crystal, symmetry, case, method, remark, result
gas-phase dissociative ionization e⁻ + In(iPr)3 → In(iPr)2 + iPr⁺ + 2 e⁻, -, -, r²SCAN-D4//ωB97X-D3(BJ), not checked against measurements, thermodynamic threshold energy at 0 K 9.27 eV
beta-Si3N4, -, "arsenic substituting for nitrogen, N site surrounded by 3 Si atoms averaging 1.73 Å away, m_tot(q = +1) = 1 μB, m_tot(q = 0) = 0 μB, q = 0 not in its ground-state configuration", r2SCAN, one charge is never the lowest (negative U); this method missed its lab check, (0/+1) defect level above the top of the valence band 1.78 eV; (0/+1) defect level below the bottom of the conduction band 3.21 eV
monoclinic HfO2, P21/c, "P on O's site, on the O site with 3 Hf neighbours at a mean 2.08 Å, net spin 0 μB at charge +1 and 1 μB at charge 0", HISS, it has rearranged away from the named sites; a lower electronic state was found; one charge is never the lowest (negative U); the host also self-traps holes; such values missed their lab check, photoluminescence linewidth at 0 K for recombination of a valence-band hole with the defect in charge state 0 0.46 eV
"Sn(NMe2)4 adsorbed on 4H-SiC(0001), with one H on each top Si atom", -, "molecular adsorbate, areal density 1.02 nm⁻²", r²SCAN+rVV10, -, net charge of the adsorbed species by Bader partitioning -0.01 e; vacuum-level change caused by the adsorbate -0.10 eV
"aqueous cleavage of the Ga-O bond of Ga(OH)2(H2O)-OZn(OH)(H2O)2 (a cluster model of an oxide of In, Ga, Zn or Sn, such as IGZO or ITO) by oxalic acid", -, "3 additional explicit waters, etchant concentration 1 mol/L, via initial coordination of the entering group to the metal", ωB97M-V/SMD//B3LYP-D4, "this method missed its lab check; the vibrations don't confirm a saddle; includes the metal's uptake of water; the metal may hold too few waters; forms with a further bridge, which can be much lower, were left out", "ΔG_TS1 relative to the sum of the isolated reactants (Ga–O bond making, T = 25 °C) -18.1 kJ/mol"
the gas-phase reaction GeCl3(NiPr2) → GeCl3 + NiPr2, -, -, PBE0-D3(BJ), not checked against measurements, "bond dissociation enthalpy at 298 K 279.1 kJ/mol; ΔS(298 K, 1 bar) for the reaction 200 J/(mol K)"
single Sb atom adsorbed on a suspended 2H-MoS2 monolayer, -, -, rev-vdW-DF2, not checked against measurements, neutral defect formation energy relative to bulk Sb 2.43 eV
gaseous SnCl3(NH2), -, name: amidotrichlorotin, ωB97M-V//ωB97X-D3(BJ), not checked against measurements, vertical ionisation energy (VIE) 10.72 eV; adiabatic ionisation energy 9.71 eV; VEA 0.59 eV; EA (adiabatic) 2.02 eV; anion VDE 3.55 eV